Calculated properties

a collision-limit estimate on CCSD(T)//PBE0-D3(BJ) with Lindemann falloff predicts that the gas-phase reaction RhCl3 → RhCl2 + Cl (remark: not checked against measurements; a ground state's spin is unsure; the program warned about an electronic state; the products need a change of spin) has a log₁₀ k_ub (s⁻¹), upper bound at T = 300 °C and p(N₂) = 100 Pa of -5.9.
RPBE gives a single Ga adatom on Ru(0001), with a full layer of H in fcc hollows (remark: the same calculation in r2SCAN+rVV10 missed its lab check on barriers) a hopping diffusion barrier E_hop along the lowest-barrier direction of 0.064 eV.
r²SCAN+rVV10 predicts that a single Ni adatom on Au(111) under 1.5% of biaxial compression (remark: not checked against measurements) has a hopping diffusion barrier E_hop along the lowest-barrier direction of 0.132 eV.
BEEF-vdW on rev-vdW-DF2 geometries gives an ordered monolayer of the thiol C18H38S (R-SH → RS* + H*, R = octadecyl, H* on a surface anion) on bare tetragonal SrTiO3(001), TiO2-ended (3.3 molecules per nm², 1 per cell) (remark: this kind of calculation missed its lab check; such changes were mostly too negative) a ΔWF upon coating (vacuum-level offset, band bending not included) of 0.23 eV.
r²SCAN on HSE06 geometries gives a vacancy–As defect pair (V_Ga–As_Ga) in GaAs (charge 0, spin 1/2, about C1 symmetry, nucleus: Ga with 4 As at 2.43 to 2.52 Å, 2.43 Å from the atom with the most spin) (remark: probably depends on the cell's size; the isotropic part lacks core polarization; in a test radical the isotropic part was over 25% off the all-electron value) a gallium-69 contact hyperfine constant of -35.7 MHz and a ⁶⁹Ga anisotropic hyperfine parameter b (A∥ = a + 2b) of 4.40 MHz.
r²SCAN with a full core hole predicts that an O atom (neighbours Ga at 1.83 Å (which has 4 O), Ga at 1.90 Å (4 O), Ga at 1.93 Å (5 O)) in a-Ga-Zn-O (cation ratio Ga:Zn = 1:1) (defect-free, quenched sample 7, 1 eV broadening, energy scale calibrated to ZnO's measured peak) (remark: not checked against measurements; a learned potential made the glass) has a cross section at the 1st of 3 maxima in the O K-edge NEXAFS spectrum of 1.19 Mb, a maximum cross-section σ_max of O K-edge absorption peak 2 of 3 of 1.16 Mb and a maximum cross-section of the 3rd of 3 peaks in the O K-edge absorption spectrum of 0.71 Mb.
PBE0-D3(BJ)/SMD//B3LYP-D4 with no outer waters predicts that the aqueous equilibrium [Rh(H2O)6]³⁺ + NH3 ⇌ [Rh(NH3)(H2O)5]³⁺ + H2O (remark: the same calculation in ωB97M-V/SMD missed its lab check; the method's mean absolute error on like measurements is 10.0 log units) has a log₁₀ K_bind (25 °C) of 15.5.
DFT (r2SCAN) gives a Te–As defect pair (Te_Si–As_Si) in Si (net spin 1 μB at charge +2 and 0 μB at charge +1) (remark: it has rearranged away from the named sites; the pair isn't bound at some charges; other motions may carry the capture; one vibration describes it poorly; one charge would lose its carrier to a band; from an extrapolated curve; such barriers missed their lab check, and real ones can be far lower) a Marcus barrier height for electron trapping at the defect with charge +2 of 0.27 eV.
hybrid DFT (HSE06) gives an O atom (bonded to 4 Hf at 2.09 to 2.49 Å; 4.8 Å into the amorphous HfO2 from the SiO2/HfO2 interface nearest the channel's lower face) in a stack of HfO2/SiO2 on Si0.5Ge0.5(001) strained to Si (remark: one small model of the interface; the alloy is an ordered stand-in) an IAO atomic charge of oxygen in the electronic ground state of -0.81 e.
r²SCAN on HSE06 geometries predicts that Au incorporated on the Sn sublattice in rutile SnO₂ (charge -1, spin 1, about D2h symmetry, nucleus: O with 2 Sn at 2.02 Å and 1 Au at 2.16 Å, 2.16 Å from the atom with the most spin, mean of 4 alike) (remark: the ground state is unsure; in a test radical the isotropic part was over 25% off the all-electron value) has a Fermi contact hyperfine coupling a_iso of ¹⁷O of -50.5 MHz and a ¹⁷O anisotropic hfi parameter (A∥ − a)/2 of -12.8 MHz.
DFT (r2SCAN) gives a Zn atom (bonded to 4 O; 1.98 Å from the defect) at an O vacancy (charge +2; the missing O was bonded to 1 In and 2 Zn; nearest metals Zn at 2.0 Å, In at 2.0 Å, Zn at 2.1 Å, Ga at 3.5 Å and In at 3.7 Å) in amorphous In-Ga-Zn oxide (In:Ga:Zn = 1:2:1) (remark: not checked against measurements; a learned potential made the glass; includes a lasting rearrangement of the glass; without the cell's charged background, about 0.2 eV higher per unit of positive charge; with the core hole its sign may differ) an initial-state Zn 1s binding energy relative to the average for zinc in the defect-free film of 0.43 eV and an initial-state Zn 1s core-level binding energy shift relative to the same atom in the defect-free structure of 0.52 eV.
HSE06 on r²SCAN geometries predicts that an In atom (bonded to 5 O at 2.07 to 2.28 Å) in a-In-Ga-O (cation ratio In:Ga = 1:1) (defect-free, quenched sample 7) (remark: such values missed their lab check, which had only other elements; a learned potential made the glass) has a C_Q (e²qQ/h) of ¹¹⁵In of 165 MHz.
DD-PBE0 on HSE06 geometries predicts that Mn incorporated on the Si sublattice in Si₂N₂O (space group #36) (charge -2, spin 5/2, about C1 symmetry, nucleus: Mn with 1 O at 1.92 Å and 3 N at 1.99 to 2.02 Å, part of the defect and with the most spin) (remark: not checked against measurements) has a ⁵⁵Mn quadrupole coupling constant C_Q of -30.6 MHz.
PBEsol ΔSCF on r²SCAN+rVV10 geometries gives an I atom (bonded to 2 Zn of the surface) of reacted SiH2I2 (split into H2ISi (on O and Zn) and I (on Zn)) on bare wurtzite ZnO(10-10) (coverage 0.75 per nm²) (remark: its lab check passed, but had no case like this; other products may be lower) an I 3d5/2 binding energy (referenced to the vacuum level of the adsorbate-free surface, calibrated to one measured line) of 624.99 eV.
PBEsol on HSE06 geometries gives a Ta–Mg defect pair (Ta_Hf–Mg_Hf) in monoclinic HfO₂ (space group #14) (charge -2, spin 1/2, about C1 symmetry, nucleus: Hf with 7 O at 2.05 to 2.24 Å, 3.43 Å from the atom with the most spin) (remark: hardly checked against measurements for such a metal; the isotropic part lacks core polarization) an isotropic component of the ¹⁷⁷Hf hyperfine tensor of 25.3 MHz and a ¹⁷⁷Hf anisotropic hyperfine parameter b (A∥ = a + 2b) of -0.41 MHz.
PBE0-D3(BJ)//ωB97X-D3(BJ) predicts that the gas-phase ion-pair formation e⁻ + RuH(iPr-amd)(CO)2 → RuH(iPr-amd)(CO)⁻ + CO⁺ + e⁻ (iPr-amd: N,N'-diisopropylacetamidinato) (remark: not checked against measurements) has a thermochemical threshold E_th(0 K) of 14.96 eV.
DD-PBE0 on HSE06 geometries gives a Hf–Cl defect pair (Hf_Al–Cl_O) in α-Al₂O₃ (space group #167) (charge +1, spin 1/2, about C1 symmetry, nucleus: O with 3 Al at 1.85 to 2.05 Å and 1 Hf at 2.18 Å, 2.18 Å from the atom with the most spin) a Fermi contact hyperfine coupling a_iso of ¹⁷O of -3.66 MHz, a ¹⁷O anisotropic hfi parameter (A∥ − a)/2 of -3.83 MHz, an eQV_zz/h at the ¹⁷O nucleus of 2.28 MHz and a site spin magnetisation (Voronoi-cell integration) of 0.043 electrons.
optB86b-vdW on r²SCAN geometries predicts that Cd incorporated on the N sublattice in TaN (space group #189) (rich limits set by the pure elements or spontaneous vacancies, ignoring other compounds) (remark: not checked against measurements; may not be converged with the cell's size) has a solution energy of Cd under Ta-rich conditions, relative to bulk Cd of 8.75 eV and a solution energy of Cd under N-rich conditions, relative to bulk Cd of 11.43 eV.
DFT (r2SCAN) gives layered hexagonal GaN doped with 33.3 cat% Gd, held flat (clamped to the wurtzite phase's (0001) plane at +2% biaxial strain, one quasi-random Ga32Gd16N48 cell) (remark: not checked against measurements) a unit-cell parameter a of 3.481 Å and a c-axis lattice constant of 5.147 Å.
r²SCAN+rVV10 with HSE06 band edges gives W at an interstitial site in orthorhombic Sb₂Se₃ (space group #62) (in the growth that favours it most, with chemical potentials relative to the elements of -0.88 eV for W) (remark: a lower state may be missing; not checked against measurements) a formation energy at the VBM for charge state +5 of -0.56 eV, a formation energy at the VBM for charge state +4 of -0.02 eV, a formation energy at the VBM for charge state +3 of 0.60 eV, a formation energy at the VBM for charge state +1 of 2.42 eV, a formation energy at the VBM for charge state 0 of 3.20 eV and a formation energy at the VBM for charge state -1 of 4.22 eV.
DD-r²SCAN gives Os incorporated on the Cd sublattice in CdTe (net spin 2 μB at charge 0 and 3 μB at charge -1) (remark: the spin is unsure) a configuration-coordinate difference ΔQ between the q = 0 and q = -1 equilibrium geometries of 4.46 amu^½ Å and a largest shift in atomic position between the relaxed 0 and -1 charge states of 0.15 Å.
HSE06 on r²SCAN geometries gives a Ga atom (bonded to 4 O at 1.81 to 1.94 Å) in a-Ga-Zn-O (cation ratio Ga:Zn = 2:1) (defect-free, quenched sample 6) (remark: such values missed their lab check; a learned potential made the glass) a ⁷¹Ga C_Q of 22.4 MHz.
r²SCAN+rVV10 predicts that WS₂ (space group #194) (2H polytype, in shear on (0001) along [2-1-10], other stresses relaxed) has a normal strain ε_n across the shear plane at γ = 1.4% of 0.0 %, a normal strain ε_n across the shear plane at γ = 3.5% of 0.3 %, a normal strain ε_n across the shear plane at γ = 5.2% of 0.6 %, a normal strain ε_n across the shear plane at γ = 6.1% of 0.8 %, a normal strain ε_n across the shear plane at γ = 7% of 1.0 % and a normal strain ε_n across the shear plane at γ = 7.9% of 1.2 %.
r²SCAN-D4//ωB97X-D3(BJ) predicts that the gas-phase dissociation NbPhCl4 → NbCl4 + Ph (remark: not checked against measurements) has an energy required to break the bond at T = 0 K of 2.09 eV.
r²SCAN+rVV10 predicts that the band of the bend of OH bonded to Si (mixed with the Si-O stretch of OH bonded to Si; motion of the slab's own bonds; 2 modes per cell) at the reacting site before the step O-H* + HfBr4 → O-HfBr3* + HBr on low-cristobalite SiO₂(101) (single-silanol coverage: 4.9 nm⁻²) (1.6 nm² cell) has a weight of the assigned motion in the band of 59 %.
ωB97X-D3(BJ) gives the transition state of the gas-phase ligand exchange IrCl(CO)3 + SiH(CH3)3 → IrH(CO)3 + SiCl(CH3)3 (singlet path, step 2 of 2) a d(Si–Cl) for the bond formed by the reaction of 2.37 Å and a Si–Cl Mayer BO (bond made in the reaction) of 0.67.
RPBE//r²SCAN+rVV10 gives the removal of one surface atom as InCl3(g) on originally adsorbate-free amorphous InGaZnO₄ following an uptake of 6.0 HCl per nm² (1.16 nm² cell) (remark: not checked against measurements; a rebuilt layer, which a real surface needn't reach; an upper bound; one patch of a glass that a learned potential made) a lowest removal energy found among the sites, with any ligands supplied by the surface of 2.26 eV.
PBEsol ΔSCF on r²SCAN+rVV10 geometries predicts that a Hf atom (in C8H26HfN4; bonded to 4 N, and to 2 O of the surface) of reacted Hf(NMe2)4 (turned into C8H26HfN4 (with H2 from the slab, on O)) on hydroxylated (001) surface of monoclinic ZrO₂ with 7.5 bridging OH groups per nm² (coverage 0.93 per nm²) (remark: not checked against measurements; other products may be lower; less sure for a transition metal in a compound) has a XPS chemical shift of Hf 4f7/2 with respect to Hf bonded to 4 N in TDMAHf vapor of 0.56 eV.
transition-state theory on HSE06-D3(BJ)//r²SCAN+rVV10 predicts that the reaction C2H4(g) → C2H4* (addition to dangling bonds; one C atom bonds to each site) at the two atoms of one dimer (bare Ge and bare Ge) on otherwise Cl-covered Ge(001)-2×1 (2.56 nm² cell) (remark: r2SCAN+rVV10 missed its lab check on barriers) has a log10[k(300 °C)/s⁻¹], starting from the adsorbed state of 9.4, a log10[k(400 °C)/s⁻¹], starting from the adsorbed state of 9.9 and a log10[k(500 °C)/s⁻¹], starting from the adsorbed state of 10.2.
hybrid DFT (HSE06) predicts that W on Ga's site in β-Ga2O3 (space group C2/m) (charge +1, spin 1, on the Ga site with 6 O at a mean 2.00 Å, about C1 symmetry, nucleus: Ga with 4 O at 1.83 to 1.85 Å, 3.38 Å from the atom with the most spin) (remark: the isotropic part lacks core polarization) has a gallium-69 contact hyperfine constant of 36.4 MHz and a ⁶⁹Ga anisotropic hyperfine parameter b (A∥ = a + 2b) of 1.42 MHz.
PW6B95-D3(BJ)//ωB97X-D3(BJ) predicts that the reactant complex of the gas-phase ligand exchange Pt(CH3)2(cod) + AlH(CH3)2 → PtH(CH3)(cod) + Al(CH3)3 (singlet; cod: 1,5-cyclooctadiene) (remark: not checked against measurements) has an enthalpy change from the free reactants at 298 K of -64.1 kJ mol⁻¹.
r²SCAN+rVV10 predicts that wurtzite-type Zn₀.₆₇Mg₀.₃₃O containing La at 4.17% of cation sites and charge-balancing cation vacancies at 2.08% of cation sites (stress-free, one quasi-random Zn29Mg16La2O48 cell, uniform polarization reversal through the layered hexagonal structure) (remark: not checked against measurements) has a polarisation switching barrier of 40.2 meV per formula unit, an end-point energy difference of the switching path (final minus initial) at fixed dopant arrangement of 0.7 meV per formula unit and a P_s along c (ΔP/2) of 73.6 μC/cm².